First-principles data

SrAu3Ga (space group P4/nmm); SCAN (remark: doubtful: it includes the strain energy of another functional's geometry); ΔEf -0.71 eV atom⁻¹
Pd2SnPbF12 (space group R-3m); SevenNet-l3i5 (machine-learned potential); ΔEf -1.72 eV atom⁻¹
HfRhSi (space group Pnma); PET-OMat-S (machine-learned potential); ΔEf -1.08 eV atom⁻¹
ZrMoN (space group P4/nmm); r2SCAN+SOC; ΔEf -1.28 eV atom⁻¹